| formula | symmetry | case | functional | remark | result |
|---|---|---|---|---|---|
| ScInGaAlO6 | R3 | - | DD-RSH-CAM | - | computed E_g 5.54 eV |
| (0001) rhombohedral TaMo6 surface | No. 166 | 19.1 Å film | r²SCAN | - | surface energy γ 3.38 J m-2 |
| hexagonal Ba2PbBr3I3 | No. 189 | - | HSE06 | doubtful: the cell and its end members may not have kept one structure | alloy formation enthalpy from the P-62m parent compounds BaBrI and PbBrI 12.05 meV per atom |
| tetragonal Pb2Sn2S3Se | No. 99 | neutral sulfur on the selenium site (S_Se), 32-atom cell | r²SCAN | - | average outward relaxation of the first-neighbor shell around the defect -0.050 angstrom; maximum host-atom displacement 0.242 angstrom |
| (11-20) rhombohedral MgHg2ZnS4 surface | No. 160 | 10.1 Å film | HSE06 | - | mean nearest-neighbor separation 2.397 angstrom; film thickness measured between the outermost atomic centers 8.674 angstrom; minimum nearest-neighbour distance 2.278 angstrom |
| Ta3Nb2Mo2P7 | P3m1 | Hf substituting for Nb (site 2 of 2), 1 in 6 | r²SCAN | - | density of electronic states g(E) within roughly 0.4 eV on either side of the Fermi level 0.323 states/eV per atom |
| (100) tetragonal Na2CdSnS4 surface | No. 82 | 16.1 Å film | sX-LDA | - | CBM depth below vacuum 4.21 eV |
| tetragonal Sr3CaAg8Al8 | No. 107 | - | HSE06 | - | density of electronic states g(E) within roughly 0.4 eV on either side of the Fermi level 0.439 states/eV per atom; alloy formation enthalpy from the P4/nmm parent compounds SrAg2Al2 and CaAg2Al2 0.243 meV per atom |
| monoclinic Al5Ga3P2Sb6 | No. 6 | - | r²SCAN | doubtful: the gap is so narrow that the bands may be crossed or inverted | computed E_g 0.04 eV |
| hexagonal Sc5Si3 | No. 193 | lutetium atom occupying a scandium lattice site (Lu_Sc) (15-fold site), 1 in 30 | r²SCAN | - | lattice constant a 7.897 angstrom; unit cell dimension c 5.840 angstrom; mean dopant–neighbour distance over the 15 closest atoms 3.270 angstrom; per-atom volume change ΔV/V_0 0.409 % |
| Hf2ZrVSe8 | P2/m | neutral Hf vacancy (site 2 of 2), 24-atom cell | HSEsol | - | net spin magnetisation per cell 2.685 μB; maximum site-projected spin moment 1.698 μB |
| (001) tetragonal LaYBi surface | No. 139 | 8.9 Å film | r²SCAN | - | vacuum work function 2.63 eV |
| triclinic K2B4BiPO12 | No. 2 | - | SevenNet-0 (machine-learned potential) | - | isotropic aggregate V_S 2.985 km s⁻¹; Debye characteristic temperature from elastic data 426.1 K |
| triclinic MgCd4S3Se2 | No. 1 | neutral vacant cadmium site (Va_Cd) (site 3 of 4), 30-atom cell | r²SCAN | - | average outward relaxation of the first-neighbor shell around the defect -0.107 angstrom; maximum host-atom displacement 0.152 angstrom |
| (100) tetragonal Cs4RuO4 surface | No. 87 | 17.0 Å film | r²SCAN | not the ground state | valence band maximum below the vacuum level 1.53 eV |
| CaTiPbO5 | P-1 | - | r²SCAN | - | directional harmonic mean hole mass ⟨1/m_h*⟩⁻¹ 2.051 m_e |
| tetragonal CoAl5 | No. 140 | neutral vacant cobalt site (Va_Co), 24-atom cell | r²SCAN | - | density of electronic states g(E) within roughly 0.4 eV on either side of the Fermi level 0.315 states/eV per atom |
| LaNiAs2 | P4/nmm | (100) surface, 9.9 Å film | HSE06 | - | computed E_g 0.00 eV |
| (110) tetragonal Y3Au2Zn surface | No. 123 | 5.0 Å film | HSEsol | - | vacuum work function 3.46 eV |
| monoclinic V5S8 | No. 12 | phosphorus atom occupying a vanadium lattice site (P_V) (site 1 of 3), 20% P | MS2 | - | density of electronic states g(E) within roughly 0.4 eV on either side of the Fermi level 0.257 states/eV per atom; spin polarisation of the electronic states near the Fermi level 64.93 %; net spin magnetisation per cell 7.008 μB; maximum site-projected spin moment 1.641 μB |
| monoclinic In2Al2SSe3 | No. 6 | - | rev-vdW-DF2 | - | electron effective mass m* 0.24 m_e |
| orthorhombic In2S3 | No. 36 | atomically thin sheet, 2 layers | r²SCAN+D3(BJ) | - | CBM depth below vacuum 4.88 eV |
| (010) monoclinic Zr3Zn4In2 surface | No. 12 | 8.8 Å film | r²SCAN | - | vacuum work function 4.39 eV |
| trigonal In2GaSe2S | No. 156 | phosphorus atom occupying a selenium lattice site (P_Se) (site 2 of 4), 1 in 16 | LDA | doubtful: it includes the strain energy of another functional's geometry | energy of substitution 1.86 eV |